First-principles data

A Ta-for-Mg substitution (Ta_{Mg}) in ordered Mg0.25Zn0.75Se (P-43m, cubic) (atomically ordered alloy) was studied in HSE, where its free-to-bound emission linewidth at 300 K (electron capture in charge state +2) equals 0.31 eV.
A Pt-for-Zn substitution (Pt_{Zn}) in ordered ZnSe0.25S0.75 (P-43m, cubic) (atomically ordered alloy) was studied in HSE, where its free-to-bound emission linewidth at 300 K (hole capture in charge state -1) equals 0.44 eV.
A Sb-for-Zn substitution (Sb_{Zn}) in ordered Mg0.5Zn0.5Se (P-4m2, tetragonal) (atomically ordered alloy) was studied in HSE, where its free-to-bound emission linewidth at 300 K (hole capture in charge state 0) equals 0.47 eV.